Calculated properties

PBEsol run on Ru3RhAl4 (space group I4/mmm) finished: lowest optical-branch frequency at the BZ center (negative for an imaginary mode) = 154.2 1/cm